Computed values

Calculations on a rocksalt zinc monoxide(1 1 0) slab [No. 225] (film 6.1 angstroms in thickness) with PW91 yield an electron affinity of 5.24 eV. Measurements on ZnO (P63mc) find an electron affinity of 4.5 eV.
With PBE, we obtain for Ga5P4Sb [Imm2] a hole effective mass mh* harmonically averaged over directions of 0.285 m0, a GH of 45.29 GPa and a Young's modulus (Voigt–Reuss–Hill average) of 111.1 GPa.
Calculations on SnSb₂S₂Te₂ [No. 166] with LDA yield a DOS near EF (about ±0.2 eV) of 0.143 states/eV per atom.
With PET-OMAD-S+D3(BJ) (machine-learned potential), we obtain for a CsCl-type caesium bromide(1 1 0) slab [No. 221] (film 15.0 angstroms in thickness) a surface energy σ of 0.31 J/m².
With SevenNet-0 (machine-learned potential), we obtain for ordered GaAs₀.₂Sb₀.₈ [No. 44] (remark: without LO-TO splitting) a top zone-centre optical mode of 192 cm^-1.
Calculations on a rocksalt columbium carbide(0 0 1) slab [No. 225] (film 6.7 angstroms in thickness) with r2SCAN yield a DOS near EF (about ±0.2 eV) of 0.356 states/eV per atom.
With HSE06@PBE, we obtain for a sheet of Hf4PtS8Se2 [Cm] (1 layer) a calculated electronic band gap of 1.61 eV.
Calculations on a Ta substitutional on Ti in tausonite (strontium titanium trioxide) (site fraction 1/7) with PBEsol (remark: doubtful) yield a total magnetization of the cell of 0.203 Bohr magnetons and a largest local magnetic moment (spin contribution) of 0.029 Bohr magnetons.
With r2SCAN, we obtain for a thin film exposing the (110) face of K₂SiF₆ (KSF) (~12 Å thick, outermost F replaced by H) a calculated minimum vertical band gap of 5.651 eV.
With PBEsol, we obtain for Sn substituting for Ga in ScIn2GaN4 [P3m1] (1 in 4) an a-axis lattice constant of 3.470 Å, a lattice constant c of 11.09 Å, an average of the 4 shortest interatomic distances from the doping site of 2.137 Å and a change in cell volume per atom of 2.261 %.
Calculations on the (010) surface of Hf3Zr2N5 [Immm] (9.0 Å film) with r2SCAN yield a surface energy σ of 1.68 J/m².
With PET-OMat-S (machine-learned potential), we obtain for ScInAlBP₄ [No. 8] a Debye temperature from elastic wave velocities of 418.0 K.
With SevenNet-0 (machine-learned potential), we obtain for ScIn₂GaO₆ [No. 146] a C44 of 57.36 GPa, a highest Γ-point phonon frequency of the simulation cell of 588.6 cm^-1, an energy of mixing ΔE_mix (reference states: ScIn₃O₆ and ScGa₃O₆, both in space group R3) of 16.99 meV per atom, a polycrystalline Poisson's ratio ν (Hill average) of 0.339, a polycrystalline longitudinal sound velocity of 6.331 km/s and a S-wave velocity of the polycrystalline material of 3.127 km/s.
With PBE, we obtain for a 2D sheet of WSTe [No. 160] (2L) (remark: doubtful) an IP of 3.19 eV.
With PBE, we obtain for a NbRu₃Al₂(10-10) slab [No. 164] (film 3.8 angstroms in thickness) an E_vac − EF of 4.55 eV.
Calculations on a neutral W-on-Mo antisite (site 1 of 2) in ordered W₀.₂₅Mo₀.₇₅Se₂ [No. 187] (48 atoms per supercell, pure elements as reference) with PBE+D3(BJ) yield a defect formation energy of 0.34 eV.